First-principles data

compound & space group & method & magnetization M [μB per atom] \\
\hline
lithium niobium telluride LiNb3Te6 & #164 & r²SCAN+D4 & 0.00 \\